* a-SiO2 with an OH site density of 4.1 sites/nm², reaction [C8H17O3P]H* + HfCl4 → [C8H17O3P]HfCl3* + HCl at a full inhibitor layer of octylphosphonic acid (bound by OctPO3H2 + OH* → PC8H18O3* + H2O; 4.1 per nm²), less one molecule per cell,, 1.45 nm² periodic slab, gas held at 10 Pa: transition-state theory on ωB97M-V//r2SCAN+rVV10 (remark: not checked against measurements; a higher saddle may lie on the way; from a constrained structure, not a true saddle; one patch of a glass that a learned potential made; the products lie above the transition state; the reference layer relaxed to a lower form; the slab has a lower form; with estimated vibrations) Arrhenius activation energy of the reaction from the adsorbed state at 250 °C 0.14 eV, base-10 logarithm of the unimolecular rate constant from the adsorbed state in s⁻¹ at 250 °C 11.0, log10 of the reaction probability at 250 °C -0.3
* Ru(0001) (clean surface), reaction CCTBA → Co2(CO)5(C6H10)* + CO* (CCTBA = dicobalt hexacarbonyl tert-butylacetylene) at a full inhibitor layer of butanethiol (bound by BuSH → C4H9S* + ½ H2; 5.7 per nm²), 1.57 nm² periodic slab, gas held at 10 Pa: transition-state theory on optB88-vdW//r2SCAN+rVV10 (remark: not checked against measurements; a surface atom is drawn up, over an unknown barrier; from a constrained structure, not a true saddle; the inhibitors move aside, over an unknown barrier; with estimated vibrations) Arrhenius activation energy of the reaction from the adsorbed state at 250 °C 5.39 eV, base-10 logarithm of the unimolecular rate constant from the adsorbed state in s⁻¹ at 250 °C -42.4, log10 of the reaction probability at 250 °C -53.5
* bare W(110), reaction [C4H10O3P]H* + MoF6 → [C4H10O3P]MoF5* + HF at a full inhibitor layer of butylphosphonic acid (bound by BuPO3H2 → PC4H10O3* + ½ H2; 5.4 per nm²), 1.48 nm² cell, gas at 10 Pa: transition-state theory on r2SCAN+rVV10 (remark: not checked against measurements; an unconfirmed saddle; each molecule is taken to wait as the bound ion; its electronic state is in doubt; the adsorbed precursor is ionized, so this holds only at about one per cell; with estimated vibrations) Arrhenius activation energy of the reaction from the adsorbed state at 400 °C 1.00 eV, log10 of the prefactor of the reaction from the adsorbed state in s⁻¹ at 400 °C 12.0, base-10 logarithm of the unimolecular rate constant from the adsorbed state in s⁻¹ at 400 °C 4.5
* a-Al2O3 with an OH site density of 7.2 sites/nm², reaction MoCl5 → MoCl4* + Cl* at a full inhibitor layer of (dimethylamino)dimethyl(3,3,3-trifluoropropyl)silane (bound by SiMe2(C2H4CF3)(NMe2) + H* → SiC5H10F3* + C2H7N; 1.8 per nm²), 1.11 nm² periodic slab, gas held at 10 Pa: transition-state theory on rev-vdW-DF2//r2SCAN+rVV10 (remark: not checked against measurements; an unconfirmed saddle; one patch of a glass that a learned potential made; other bonds change too; the slab has a lower form; with estimated vibrations) Arrhenius activation energy of the reaction from the adsorbed state at 400 °C 0.93 eV, base-10 logarithm of the unimolecular rate constant from the adsorbed state in s⁻¹ at 400 °C 6.3, log10 of the gross forward rate per site in s⁻¹ at 400 °C, not corrected for the reverse reaction -5.3
* Cu(111) (clean surface), reaction [C6H6N]* + Hf(MeCp)2Me2 → Me* + [C6H6N]Hf(MeCp)2Me (Hf(MeCp)2Me2 = dimethylbis(methylcyclopentadienyl)hafnium) at a full inhibitor layer of aniline (bound by aniline → C6H6N* + ½ H2; 5.4 per nm²), less one molecule per cell,, 1.48 nm² periodic slab, gas held at 10 Pa: transition-state theory on rev-vdW-DF2//r2SCAN+rVV10 (remark: not checked against measurements; a higher saddle may lie on the way; a lower path may exist; a surface atom is drawn up, over an unknown barrier; an inhibitor lifts off the surface, over an unknown barrier; an unconfirmed saddle; with estimated vibrations) Arrhenius activation energy of the reaction from the adsorbed state at 250 °C 2.06 eV, base-10 logarithm of the unimolecular rate constant from the adsorbed state in s⁻¹ at 250 °C -7.7, log10 of the reverse rate constant in s⁻¹ at 250 °C 6.6, log10 of the reaction probability at 250 °C -21.3
* a-HfO2 with an OH site density of 6.7 sites/nm², reaction [C8H17O3P]H* + HfCp(NMe2)3 → [C8H17O3P]Hf(C5H5)(NMe2)2* + HNMe2 (HfCp(NMe2)3 = (cyclopentadienyl)tris(dimethylamido)hafnium) at a full inhibitor layer of octylphosphonic acid (bound by OctPO3H2 + OH* → PC8H17O3* + H* + H2O; 5.0 per nm²), 1.19 nm² periodic slab, gas held at 10 Pa: transition-state theory on optB88-vdW//r2SCAN+rVV10 (remark: not checked against measurements; from a constrained structure, not a true saddle; one patch of a glass that a learned potential made; the reference layer relaxed to a lower form; with estimated vibrations) Arrhenius activation energy of the reaction from the adsorbed state at 250 °C 7.95 eV, base-10 logarithm of the unimolecular rate constant from the adsorbed state in s⁻¹ at 250 °C -68.5, log10 of the reaction probability at 250 °C -80.4
* AlN(0001), with NH2 on three in four of the top Al atoms and NH3 on the rest, carrying the product of N-H* + MoOF4 → N-MoOF3* + HF, reaction MoOF3* + H2 → MoHOF2* + HF, 1.00 nm² cell, gas at 10 Pa: transition-state theory on ωB97M-V//r2SCAN+rVV10 (remark: not checked against measurements; the polar slab has an unscreened field; the precursor's own reaction is doubtful; the reference surface relaxed to a lower form) Arrhenius activation energy of the reaction from the adsorbed state at 250 °C 1.46 eV, base-10 logarithm of the unimolecular rate constant from the adsorbed state in s⁻¹ at 250 °C -3.9, log10 of the reverse rate constant in s⁻¹ at 250 °C 8.5, Arrhenius-form activation energy for release of the gaseous product from the surface at 250 °C 0.35 eV, base-10 logarithm of the product desorption rate constant in s⁻¹ at 250 °C 11.6, log10 of the reaction probability at 250 °C -16.8
* pristine (100) surface of TiN, reaction Mo(CO)6 → Mo(CO)5* + CO* at a full inhibitor layer of CF3COOH (bound by CF3COOH → C2O2F3* + ½ H2; 5.6 per nm²), less one molecule per cell,, 1.78 nm² periodic slab, gas held at 10 Pa: transition-state theory on optB88-vdW//r2SCAN+rVV10 (remark: not checked against measurements; from a constrained structure, not a true saddle; with estimated vibrations) Arrhenius activation energy of the reaction from the adsorbed state at 250 °C 1.03 eV, base-10 logarithm of the unimolecular rate constant from the adsorbed state in s⁻¹ at 250 °C 0.7, log10 of the gross forward rate per site in s⁻¹ at 250 °C, not corrected for the reverse reaction -4.5
* bare Rh(111), reaction MoCl5 → MoCl4* + Cl* at a full inhibitor layer of butanethiol (bound by BuSH → C4H9S* + ½ H2; 7.0 per nm²), less one molecule per cell,, 0.99 nm² cell, gas at 10 Pa: transition-state theory on rev-vdW-DF2//r2SCAN+rVV10 (remark: not checked against measurements; an inhibitor lifts off the surface, over an unknown barrier; each molecule is taken to wait as the bound ion; from a constrained structure, not a true saddle; includes a rearrangement of the surface; its electronic state is in doubt; r2SCAN+rVV10's magnetism here may be an artefact; the adsorbed precursor is ionized, so this holds only at about one per cell; the inhibitors move aside, over an unknown barrier; the reference layer relaxed to a lower form; the top may be a constrained point on the way into the layer; with estimated vibrations) Arrhenius activation energy of the reaction from the adsorbed state at 400 °C 3.72 eV, base-10 logarithm of the unimolecular rate constant from the adsorbed state in s⁻¹ at 400 °C -15.7
* Pt(111) (clean surface), reaction Ru(tmm)(CO)3 → C7H5O3Ru* + H* (by C-H scission; Ru(tmm)(CO)3 = tricarbonyl(trimethylenemethane)ruthenium) at a full inhibitor layer of 3-hexyne (bound by hexyne → C6H9* + ½ H2; 3.0 per nm²), less one molecule per cell,, 1.67 nm² periodic slab, gas held at 10 Pa: transition-state theory on optB88-vdW//r2SCAN+rVV10 (remark: not checked against measurements; with estimated vibrations) Arrhenius activation energy of the reaction from the adsorbed state at 250 °C 0.51 eV, base-10 logarithm of the unimolecular rate constant from the adsorbed state in s⁻¹ at 250 °C 8.2, log10 of the reverse rate constant in s⁻¹ at 250 °C 9.2, log10 of the reaction probability at 250 °C -9.3
* β-Si3N4(0001) with Si-H and NH surface densities of 6.0 and 6.0 nm⁻², reaction Ru(tmm)(CO)3 → Ru(tmm)(CO)2* + CO (Ru(tmm)(CO)3 = tricarbonyl(trimethylenemethane)ruthenium), 1.50 nm² periodic slab, gas held at 10 Pa: transition-state theory on HSE06-D3(BJ)//r2SCAN+rVV10 (remark: r2SCAN+rVV10 missed its lab check on sticking probabilities; from a constrained structure, not a true saddle; with estimated vibrations) Arrhenius activation energy of the reaction from the adsorbed state at 250 °C 1.49 eV, base-10 logarithm of the unimolecular rate constant from the adsorbed state in s⁻¹ at 250 °C -3.0, log10 of the reaction probability at 250 °C -14.9
* wurtzite CoO(0001) with 5.7 bridging OH per nm² (a model of cobalt's native oxide), reaction Ru(tmm)(CO)3 → C7H5O3Ru* + H* (by C-H scission, and then H2O leaves to the gas; Ru(tmm)(CO)3 = tricarbonyl(trimethylenemethane)ruthenium) at a full inhibitor layer of 3-hexyne (bound by hexyne + H* → C6H11*; 2.8 per nm²), 1.40 nm² cell, gas at 10 Pa: transition-state theory on r2SCAN+rVV10 (remark: not checked against measurements; an unconfirmed saddle; with estimated vibrations) Arrhenius activation energy of the reaction from the adsorbed state at 250 °C 2.57 eV, log10 of the prefactor of the reaction from the adsorbed state in s⁻¹ at 250 °C 12.9, base-10 logarithm of the unimolecular rate constant from the adsorbed state in s⁻¹ at 250 °C -11.8, log10 of the reverse rate constant in s⁻¹ at 250 °C 11.9, log10 of the reaction probability at 250 °C -34.0